First-principles data

We ran SevenNet-0 (machine-learned potential) on NaAl2TaO6 [R-3, No. 148] and found that its second-order elastic constant C44 is 33.44 GPa, its Voigt-Reuss-Hill Poisson ratio ν_VRH is 0.313, its longitudinal acoustic velocity (polycrystalline average) is 6.432 km/s, its speed of sound (shear waves, polycrystal) is 3.357 km/s and its Debye temperature ΘD from the average sound velocity is 497.7 K.

We ran r2SCAN meta-GGA on BaZnSeS [P2/m, No. 10] and found that its calculated bandgap is 2.5 eV.

We ran DFT (PBEsol) on a (0 0 1) slab of NiSiO3 [C2/c, No. 15] (7.3 Å thick film) and found that its largest single-site spin moment (m_max) is 1.591 μB.

When Ti3In [Pmmn, No. 59] is calculated with HSE06 hybrid DFT, the density of states within about 0.2 eV of the Fermi energy is 0.547 states/eV per atom.

We ran PET-OMat-S (machine-learned potential) on SrRu2O6 [P-31m, No. 162] and found that its arithmetic mean of the Voigt and Reuss shear moduli is 38.44 GPa, its polycrystalline Young's modulus (Hill) is 101.1 GPa, its second-order elastic constant C11 is 212.1 GPa, its second-order elastic constant C12 is 113.6 GPa, its second-order elastic constant C13 is 52.63 GPa and its second-order elastic constant C33 is 84.56 GPa.

When I_Te (next to 3 Cu and 1 Ga) in CuGaTe2 [P3m1, No. 156] (1 out of 18) is calculated with DFT (PBEsol), the energy of substitution is 0.2 eV.

We ran HSE06 hybrid DFT on a (0 1 0) slab of InGa2AsSb2 [Cm, No. 8] (4.3 Å thick film) and found that its valence band maximum below the vacuum level is 5.3 eV.

When CdGeAsP [I212121] is calculated with HSE06 hybrid DFT, the energy at which optical absorption first reaches 10 per micrometre is 2.180 eV, the R at 589 nm is 37.99 %, the index of refraction at 589 nm is 4.184, the extinction coefficient k at 589 nm is 0.341, the index of refraction at 193 nm is 1.705 and the extinction coefficient k at 193 nm is 2.558.

When neutral C_i in Ag2Cu3Al2 [R3m, No. 160] (28-atom supercell) is calculated with r2SCAN meta-GGA, the largest displacement of a host atom is 0.139 Å.

We ran HSE06+D3(BJ) on Pb_In in InGeTe [R-3m, No. 166] (1 out of 8) and found that its calculated gap between the highest occupied and lowest unoccupied levels is 0.000 eV.

When a film with its surfaces parallel to the (010) planes of Cu5Sb (thickness ≈ 8 Å, As substituted for the outermost Sb) is calculated with HISS (remark: doubtful), the workfunction is 4.4 eV.

We ran r2SCAN meta-GGA on Al_Ge in TiRh4Zn2Ge [P4/mmm, No. 123] (1 out of 4) and found that its density of states within about 0.4 eV of the Fermi energy is 0.262 states/eV per atom.

When Y4BiS3 [Cmmm, No. 65] is calculated with r2SCAN meta-GGA, the lattice constant a is 8.169 Å, the lattice parameter b is 11.48 Å, the c is 4.036 Å, the theoretical density is 5.798 g cm⁻³, the nearest-neighbor distance averaged over all atoms is 2.796 Å and the average distance from S to its 6 nearest neighbors is 2.824 Å.

We ran r2SCAN meta-GGA on a (110) film of SrCa2Al (about 8 Å thick (on the ordered crystal's own axes), with Y for the outermost Ca) and found that its density of states within about 0.2 eV of the Fermi energy is 1.155 states/eV per atom.

When the (0001) surface of Ta3Se4 [P63/m] (8.5 Å film) is calculated with BLYP (remark: doubtful: it includes the strain energy of another functional's geometry), the specific surface energy is 0.8 J/m².

We ran r2SCAN meta-GGA on Pt_Ag in Pd5AgP [P4/mmm, No. 123] (1 out of 4) and found that its energy of substitution is 0.0 eV.